Computed values

Calculations on nickel silver nitride (Ni3AgN) in Pm-3m, no. 221 ((001) biaxial strain, ε = +1.5%) with r²SCAN+rVV10 yield a density of states N(E) averaged over approximately EF ± 0.2 eV of 0.715 states/eV per atom, a degree of spin polarisation around EF of -53.16 % and a highest spin moment of any atom of 0.409 μB. With PBEsol, we obtain for CdZn5S4Se2 in P3m1, no. 156 ([11-20], [1-100] shear strain component = +1.12%) a ΔE vs. the undeformed cell of 0.230 meV atom⁻¹ and a τ of 0.314 GPa.